Simulation summary

Within transition-state theory on optB88-vdW//r2SCAN+rVV10, (dimethylamino)trimethylsilane adsorbed on a-Si3N4 (F: 4.3 nm⁻², NH: 4.3 nm⁻²) (simulation cell cross-section 1.16 nm²) (remark: not checked against measurements; one patch of a glass that a learned potential made; the slab has a lower form) is found to have a Arrhenius activation energy of molecular desorption (250 °C) of 0.80 eV, a log10 of the rate constant of molecular desorption in s⁻¹ (150 °C) of 8.5, a log10 of the rate constant of molecular desorption in s⁻¹ (250 °C) of 10.4, a log10 of the rate constant of molecular desorption in s⁻¹ (350 °C) of 11.6 and a log10 of the rate constant of molecular desorption in s⁻¹ (450 °C) of 12.4.